According to PW91, TaNbAsP [Imm2] (ε_biax = -2.4% in the (100) plane) (remark: doubtful: the k-mesh, or the interpolation on it, may be too coarse) has an average DOS within approximately ±0.2 eV of the Fermi level of 0.138 states/eV per atom.

According to revPBE, Cu2F3 [R-3c] has a calculated band-gap energy of 0.0 eV.

According to PBEsol, Ba3ZrSn2O9 [P-3m1] has a crystal density of 6.869 g/cm³, an average nearest-neighbor distance ⟨dNN⟩ of 2.239 Å, a lattice constant a of 5.863 Å, a lattice constant c of 7.183 Å and an average Zr-site bond length (6 nearest neighbors) of 2.079 Å.

According to r2SCAN, ordered GeS0.5Se0.5 [R-3m] has a lattice constant a of 3.893 Å, a lattice constant c of 19.04 Å, a crystal density of 5.108 g/cm³ and an average nearest-neighbor distance ⟨dNN⟩ of 2.733 Å.